formula & case & method & remark & result \\
\hline
AlN & vacancy–silicon defect pair (Vac(N)–Si(Al)), charge -3, spin 1/2, about Cs symmetry, nucleus: Al with 3 N at 1.91 to 1.93 Å and 1 Si at 2.33 Å, 2.33 Å from the atom with the most spin, mean of 2 alike & HSE06 & - & ²⁷Al quadrupolar coupling constant -7.22 MHz; nuclear quadrupole coupling asymmetry η 0.56; atomic spin population (Voronoi partitioning) 0.102 electrons; PAW-sphere s spin population of the atom 0.010 electrons; atomic p spin population ρ_p (PAW sphere) 0.018 electrons; d contribution to the site's PAW-sphere spin magnetisation 0.006 electrons \\
amorphous Si2N2O with 1.7 NH2, 3.4 OH and 3.4 NH per nm² & reaction NH2* + N2H4 → NHNH2* + NH3 (surface group's replacement), 1.18 nm² cell & r2SCAN+rVV10 & one patch of a glass that a learned potential made & vacuum-aligned highest occupied eigenvalue of the initial slab -5.58 eV; lowest unoccupied energy level of the starting slab with respect to vacuum -1.15 eV; out-of-plane dipole moment change per cell from the starting surface to the transition state (outward positive) 0.25 e Å; q_Hirshfeld(reacting Si) at the TS 0.52 e \\
H-terminated Si(111) (initially one H per surface Si) with 7.8 H atoms per nm² replaced by Br & recoil ejection of SiBr from the surface, kick along the outward normal to the group SiBr as a whole, which has 3 Si-Si bonds to the surface and whose Si lies 2.23 Å below the highest atom, 1.15 nm² cell at 0 K, one trajectory after a recoil of 16.16 eV & r2SCAN molecular dynamics & - & potential energy change at 9.69 fs 0.82 eV; potential energy change at 19.92 fs 2.47 eV; potential energy change at 30.5 fs 4.07 eV; potential energy change at 41.6 fs 5.27 eV; potential energy change at 55.24 fs 6.32 eV; potential energy change at 67.69 fs 7.29 eV \\
4H-SiC & titanium–magnesium defect pair (Ti(Si)–Mg(Si)), 4H polytype, charge 0, spin 1, on the quasi-cubic site of Si and the quasi-cubic site of Si, about C1 symmetry, nucleus: Si with 4 C at 1.86 to 1.88 Å, 1.86 Å from the atom with the most spin & HSE06 & the ground state is unsure; the isotropic part lacks core polarization & eigenvalue of A(²⁹Si) closest to zero 12.9 MHz; middle principal silicon-29 HFC value by magnitude 13.6 MHz; largest-magnitude principal component of A(²⁹Si) 14.1 MHz \\